HSE06 on r2SCAN geometries predicts that an O atom (bonded to 2 In, 1 Ga and 1 Zn; 2.58 Å from the defect) at an O vacancy (charge +2; the missing O was bonded to 1 In, 2 Ga and 1 Zn; nearest metals Ga at 2.3 Å, In at 2.4 Å, Ga at 2.5 Å, Ga at 2.8 Å and Zn at 2.9 Å) in InGaZnO4 (amorphous) (remark: such values missed their lab check; a learned potential made the glass) has a quadrupole coupling C_Q of ¹⁷O of 5.21 MHz.
HSE06 on r2SCAN geometries predicts that an O atom (bonded to 3 In and 1 Ga; 2.90 Å from the defect) at an O vacancy holding one H (charge +1; as H on metal; the missing O was bonded to 3 In and 1 Ga; nearest metals In at 2.1 Å, In at 2.4 Å, In at 2.5 Å, Ga at 3.2 Å and Ga at 3.4 Å) in In-Ga-O in the amorphous phase (In:Ga at. ratio 3:1) (remark: such values missed their lab check; a learned potential made the glass; includes a lasting rearrangement of the glass) has a quadrupole coupling C_Q of ¹⁷O of -3.16 MHz.
r²SCAN gives an O atom (bonded to 3 Ga; 3.86 Å from the defect) (the lower in coupling of 2 such) at interstitial H (charge -1; as H on metal; nearest metals Ga at 1.5 Å, In at 3.0 Å, In at 3.0 Å, Ga at 3.1 Å and Ga at 3.2 Å) in amorphous In-Ga oxide (In:Ga = 1:2) (remark: such values missed their lab check; a learned potential made the glass; usually not the lowest form at this charge) a quadrupole coupling C_Q of ¹⁷O of 3.62 MHz and a field-gradient asymmetry η of 0.21.
r²SCAN predicts that an O atom (bonded to 1 In and 3 Zn at 1.96 to 2.20 Å) in amorphous In-Ga-Zn-O (In:Ga:Zn = 4:2:3) (undefected host, quenched structure no. 5) (remark: such values missed their lab check; a learned potential made the glass) has a quadrupole coupling C_Q of ¹⁷O of 1.45 MHz and a field-gradient asymmetry η of 0.89.
r2SCAN with semicore states gives an O atom (bonded to 2 In and 2 Zn at 1.97 to 2.15 Å) in amorphous In-Ga-Zn-O (In:Ga:Zn = 2:1:2) (undefected host, quenched structure no. 3) (remark: such values missed their lab check; a learned potential made the glass) a quadrupole coupling C_Q of ¹⁷O of -1.63 MHz.
r²SCAN predicts that an O atom (bonded to 2 Ga and 1 Zn; 3.61 Å from the defect) at interstitial H (charge +1; as a hydroxyl; nearest metals Ga at 2.3 Å, Ga at 2.4 Å, Ga at 2.5 Å, Ga at 2.5 Å and Ga at 3.1 Å) in Ga-Zn-O in the amorphous phase (Ga:Zn at. ratio 5:1) (remark: such values missed their lab check; a learned potential made the glass) has a quadrupole coupling C_Q of ¹⁷O of 4.87 MHz and a field-gradient asymmetry η of 0.11.
HSE06 on r2SCAN geometries predicts that an O atom (bonded to 2 Ga and 2 Zn at 1.85 to 2.11 Å) in Ga-Zn-O in the amorphous phase (Ga:Zn at. ratio 1:1) (undefected host, quenched structure no. 2) (remark: such values missed their lab check; a learned potential made the glass) has a quadrupole coupling C_Q of ¹⁷O of 1.99 MHz.
HSE06 on r2SCAN geometries predicts that an O atom (bonded to 4 In at 2.11 to 2.27 Å) in In-Zn-O in the amorphous phase (In:Zn at. ratio 1:1) (undefected host, quenched structure no. 4) (remark: such values missed their lab check; a learned potential made the glass) has a quadrupole coupling C_Q of ¹⁷O of 1.27 MHz.
LAK on r2SCAN geometries predicts that an O atom (bonded to 1 Ga and 2 Zn; 2.73 Å from the defect) at an O vacancy holding one H (charge -1; as H on metal; the missing O was bonded to 1 Ga and 3 Zn; nearest metals Ga at 1.8 Å, Zn at 1.9 Å, Zn at 2.2 Å, Zn at 2.6 Å and Zn at 3.3 Å) in amorphous In-Ga-Zn-O (In:Ga:Zn = 1:3:6) (remark: such values missed their lab check; a learned potential made the glass; metals trap two of the electrons, and in HSE06 such forms are almost never as stable as charge +1) has a quadrupole coupling C_Q of ¹⁷O of 4.29 MHz.
HSE06 on r2SCAN geometries predicts that an O atom (bonded to 4 In at 2.16 to 2.32 Å) (the lower in coupling of 2 such) in In-Zn-O in the amorphous phase (In:Zn at. ratio 5:1) (undefected host, quenched structure no. 2) (remark: such values missed their lab check; a learned potential made the glass) has a quadrupole coupling C_Q of ¹⁷O of -3.19 MHz.
r²SCAN gives an O atom (bonded to 3 In and 1 Ga; 3.17 Å from the defect) at an O vacancy holding two H (charge +2; as one H on metal and a hydroxyl; the missing O was bonded to 2 In, 1 Ga and 1 Zn; nearest metals Ga at 1.8 Å, In at 2.2 Å, Zn at 2.5 Å, In at 2.5 Å and In at 3.6 Å) in amorphous In-Ga-Zn oxide (In:Ga:Zn = 2:3:1) (remark: such values missed their lab check; a learned potential made the glass; the sign means little, as η is near 1) a quadrupole coupling C_Q of ¹⁷O of 2.30 MHz and a field-gradient asymmetry η of 0.90.
r²SCAN predicts that an O atom (bonded to 3 In; 1.78 Å from the defect) at interstitial H (charge -1; as a hydroxyl; nearest metals In at 2.9 Å, In at 2.9 Å, In at 2.9 Å, In at 3.0 Å and In at 3.0 Å) in In2O3 (amorphous) (remark: such values missed their lab check; a learned potential made the glass; it may ionize in a larger cell; metals trap two of the electrons, and in HSE06 such forms are almost never as stable as charge +1; includes a lasting rearrangement of the glass) has a quadrupole coupling C_Q of ¹⁷O of 2.68 MHz and a field-gradient asymmetry η of 0.52.
r²SCAN predicts that an O atom (bonded to 2 In and 1 Ga; 2.50 Å from the defect) at an O vacancy (charge 0; the missing O was bonded to 1 In, 1 Ga and 2 Zn; nearest metals Ga at 1.7 Å, In at 1.9 Å, Zn at 2.0 Å, Zn at 2.6 Å and Ga at 2.8 Å) in amorphous In-Ga-Zn-O (In:Ga:Zn = 2:1:3) (remark: such values missed their lab check; a learned potential made the glass; it may ionize in a larger cell) has a quadrupole coupling C_Q of ¹⁷O of -5.87 MHz and a field-gradient asymmetry η of 0.82.
HSE06 on r2SCAN geometries gives an O atom (bonded to 1 In, 1 Ga and 1 Zn; 3.11 Å from the defect) at an O vacancy holding two H (charge +2; as one H on metal and a hydroxyl; the missing O was bonded to 1 In, 1 Ga and 2 Zn; nearest metals Ga at 1.7 Å, Zn at 2.1 Å, Zn at 2.3 Å, In at 2.8 Å and Ga at 3.5 Å) in amorphous In-Ga-Zn-O (In:Ga:Zn = 1:3:2) (remark: such values missed their lab check; a learned potential made the glass) a quadrupole coupling C_Q of ¹⁷O of 5.67 MHz.
LAK on r2SCAN geometries gives an O atom (bonded to 1 In, 1 Ga and 2 Zn; 3.38 Å from the defect) at an O vacancy (charge +2; the missing O was bonded to 2 In and 2 Zn; nearest metals Zn at 2.3 Å, In at 2.4 Å, Zn at 2.5 Å, In at 2.6 Å and Zn at 3.0 Å) in amorphous In-Ga-Zn-O (In:Ga:Zn = 5:1:6) (remark: such values missed their lab check; a learned potential made the glass; the sign means little, as η is near 1) a quadrupole coupling C_Q of ¹⁷O of -2.13 MHz.
r2SCAN with semicore states gives an O atom (bonded to 2 In and 1 Ga at 1.86 to 2.16 Å) in amorphous In-Ga-Zn-O (In:Ga:Zn = 2:1:1) (undefected host, quenched structure no. 1) (remark: such values missed their lab check; a learned potential made the glass) a quadrupole coupling C_Q of ¹⁷O of 5.09 MHz.